{"formula": "Cs2Cu2TiSe4", "sg": "P42/mcm, No. 132", "xc": "r2SCAN+SOC", "spin-orbit-induced spin splitting in the valence band [meV]": 0.00, "coefficient α of the SOC-induced valence-band spin splitting [eV Å]": 0.00, "spin splitting of the conduction band [meV]": 0.00, "CB spin-splitting coefficient α [eV Å]": 0.00}
{"formula": "CsAlSe2", "sg": "C2/c, No. 15", "xc": "r2SCAN+SOC", "spin-orbit-induced spin splitting in the valence band [meV]": 0.00, "coefficient α of the SOC-induced valence-band spin splitting [eV Å]": 0.00, "spin splitting of the conduction band [meV]": 0.00, "CB spin-splitting coefficient α [eV Å]": 0.00}
{"formula": "Y3Au3Sb4", "sg": "I-43d, No. 220", "xc": "r2SCAN+SOC", "spin-orbit-induced spin splitting in the valence band [meV]": 2, "spin splitting of the conduction band [meV]": 0.00}
{"formula": "CsPbTaO4", "sg": "P21/m", "xc": "r2SCAN+SOC", "spin-orbit-induced spin splitting in the valence band [meV]": 0.00, "coefficient α of the SOC-induced valence-band spin splitting [eV Å]": 0.00, "spin splitting of the conduction band [meV]": 0.00, "CB spin-splitting coefficient α [eV Å]": 0.00}
{"formula": "Cs3Mg2HgCl9", "sg": "P-3m1", "xc": "r2SCAN+SOC", "spin-orbit-induced spin splitting in the valence band [meV]": 0.00, "coefficient α of the SOC-induced valence-band spin splitting [eV Å]": 0.00, "spin splitting of the conduction band [meV]": 0.00, "CB spin-splitting coefficient α [eV Å]": 0.00}
{"formula": "NaTl4Cl5", "sg": "C2/m, No. 12", "xc": "r2SCAN+SOC", "spin-orbit-induced spin splitting in the valence band [meV]": 0.00, "coefficient α of the SOC-induced valence-band spin splitting [eV Å]": 0.00, "spin splitting of the conduction band [meV]": 0.00, "CB spin-splitting coefficient α [eV Å]": 0.00}
{"formula": "Rb2SrBr4", "sg": "Pbam, No. 55", "xc": "r2SCAN+SOC", "spin-orbit-induced spin splitting in the valence band [meV]": 0.00, "coefficient α of the SOC-induced valence-band spin splitting [eV Å]": 0.00, "spin splitting of the conduction band [meV]": 0.00, "CB spin-splitting coefficient α [eV Å]": 0.00}
{"formula": "Ba5B4O10F2", "sg": "C2/c", "xc": "r2SCAN+SOC", "spin-orbit-induced spin splitting in the valence band [meV]": 0.00, "coefficient α of the SOC-induced valence-band spin splitting [eV Å]": 0.00, "spin splitting of the conduction band [meV]": 0.00, "CB spin-splitting coefficient α [eV Å]": 0.00}
{"formula": "C7H7NS4W", "sg": "P-1, No. 2", "xc": "r2SCAN+SOC", "spin-orbit-induced spin splitting in the valence band [meV]": 0.00, "coefficient α of the SOC-induced valence-band spin splitting [eV Å]": 0.00, "spin splitting of the conduction band [meV]": 0.00, "CB spin-splitting coefficient α [eV Å]": 0.00}
{"formula": "KSr2IO6", "sg": "P21/c, No. 14", "xc": "r2SCAN+SOC", "spin-orbit-induced spin splitting in the valence band [meV]": 0.00, "coefficient α of the SOC-induced valence-band spin splitting [eV Å]": 0.00, "spin splitting of the conduction band [meV]": 0.00, "CB spin-splitting coefficient α [eV Å]": 0.00}
{"formula": "double perovskite La2MgPtO6", "xc": "r2SCAN+SOC", "spin-orbit-induced spin splitting in the valence band [meV]": 0.00, "coefficient α of the SOC-induced valence-band spin splitting [eV Å]": 0.00, "spin splitting of the conduction band [meV]": 0.00, "CB spin-splitting coefficient α [eV Å]": 0.00}
{"formula": "SrCaIn2Br6", "sg": "R3", "xc": "r2SCAN+SOC", "spin-orbit-induced spin splitting in the valence band [meV]": 6, "spin splitting of the conduction band [meV]": 31, "CB spin-splitting coefficient α [eV Å]": 0.25}
{"formula": "AgS2", "sg": "C2/m, No. 12", "xc": "r2SCAN+SOC", "spin-orbit-induced spin splitting in the valence band [meV]": 0.00, "coefficient α of the SOC-induced valence-band spin splitting [eV Å]": 0.00, "spin splitting of the conduction band [meV]": 0.00, "CB spin-splitting coefficient α [eV Å]": 0.00}
{"formula": "NaBa3TaS6", "sg": "R-3c, No. 167", "xc": "r2SCAN+SOC", "spin-orbit-induced spin splitting in the valence band [meV]": 0.00, "coefficient α of the SOC-induced valence-band spin splitting [eV Å]": 0.00, "spin splitting of the conduction band [meV]": 0.00, "CB spin-splitting coefficient α [eV Å]": 0.00}
{"formula": "Mg5SnO4(BO3)2", "sg": "C2/m, No. 12", "xc": "r2SCAN+SOC", "spin-orbit-induced spin splitting in the valence band [meV]": 0.00, "coefficient α of the SOC-induced valence-band spin splitting [eV Å]": 0.00, "spin splitting of the conduction band [meV]": 0.00, "CB spin-splitting coefficient α [eV Å]": 0.00}
{"formula": "NaLi4TaO5", "sg": "C2/m", "xc": "r2SCAN+SOC", "spin-orbit-induced spin splitting in the valence band [meV]": 0.00, "coefficient α of the SOC-induced valence-band spin splitting [eV Å]": 0.00, "conduction-band spin-orbit splitting Δ_SO [eV]": 0.23, "spin splitting of the conduction band [meV]": 0.00, "CB spin-splitting coefficient α [eV Å]": 0.00}